[r²SCAN] Cr2TiS4 [C2/m]: rms displacement of S along the a axis at 298 K = 0.079 Å, √⟨u_b²⟩ of S at 298 K = 0.075 Å, u_rms of S along c at 298 K = 0.074 Å